Calculations on the (11-20) trigonal ordered Rb0.5K1.5NaAs surface (P3m1, No. 156) (8.0 Å film) with DFT-r2SCAN yield an electron affinity χ of 2.3 eV.